crystal; space group; case; method; result
trigonal ordered W0.75Mo0.25Se1.5S0.5; P3m1, No. 156; -; r2SCAN+rVV10 and r2SCAN; "highest electromechanical coupling k² in the thickness-shear mode 0.0 %; largest effective transverse piezoelectric coefficient of a clamped film 0.05 C/m2; maximum energy harvesting figure of merit 0.02 GPa"
orthorhombic O4SnV; Cmmm, No. 65; T = 600 K; r2SCAN+U; "median mean free path of heat-carrying phonons 12 nm; median group velocity of heat-carrying phonons 4.0 km/s; median lifetime of the phonons responsible for heat conduction 2.8 ps"
monoclinic ordered CuGaTe0.5S1.5; C2, No. 5; -; r2SCAN; "rms deviation of sulfur atoms from their equilibrium positions along one axis at 0 K 4.9 pm; rms deviation of sulfur atoms from their equilibrium positions along one axis at 300 K 9.1 pm; rms deviation of copper atoms from their equilibrium positions along one axis at 0 K 5.2 pm; rms deviation of copper atoms from their equilibrium positions along one axis at 300 K 12.1 pm; rms deviation of gallium atoms from their equilibrium positions along one axis at 0 K 4.3 pm; rms deviation of gallium atoms from their equilibrium positions along one axis at 300 K 9.4 pm"
monoclinic BiS3Sc; P2_1/m, No. 11; -; r2SCAN+rVV10; specific heat at constant volume at 298 K 0.328 kJ/(kg K)
MAX-phase AlNTi2; -; -; r2SCAN; "square root of the c-axis mean-square displacement (MSD) of Ti at 298 K 0.055 Å; rms thermal displacement of Ti atoms normal to the c axis at 298 K 0.054 Å; square root of the c-axis mean-square displacement (MSD) of Al at 298 K 0.061 Å; rms thermal displacement of Al atoms normal to the c axis at 298 K 0.084 Å; square root of the c-axis mean-square displacement (MSD) of N at 298 K 0.065 Å; rms thermal displacement of N atoms normal to the c axis at 298 K 0.057 Å"
monoclinic terbium calcium oxyborate; Cm, No. 8; -; r2SCAN; "high-frequency dielectric constant ε∞ 3.03; ionic part of the relative permittivity 7.21; n 1.74; birefringence δ 0.036; reflectivity below the band gap 0.073; electronic polarizability 21.5 Å³ per formula unit"
ZnIn2Te3Se; P1; -; r2SCAN+rVV10; ΔEf -0.53 eV atom⁻¹
orthorhombic BCaLaO4; Pnma, No. 62; -; r2SCAN; "high-frequency dielectric constant ε∞ 3.19; ionic part of the relative permittivity 8.93; n 1.79; birefringence δ 0.027; reflectivity below the band gap 0.080; electronic polarizability 10.2 Å³ per formula unit"